Computed values

| Compound | Symmetry | Case | Theory | Ionization energy [eV] |
|---|---|---|---|---|
| monoclinic Bi3SbTe6 | #6 | two-dimensional structure, 1-layer-thick film | DFT-LDA | 5.42 |
| GeTe | - | (11-20)-oriented film, thickness ≈ 13 Å | PBE0@PBE | 5.32 |